Task: estimate the LDA result for the (110) surface of HfPdCuGa (F-43m) (4.4 Å film).
Answer: density of electronic states g(E) within roughly 0.2 eV on either side of the Fermi level 0.615 states/eV per atom

Task: estimate the HISS result for PtRh3(100) surface (I4/mmm) (7.6 Å thick film).
Answer: calculated E_gap 0.0 eV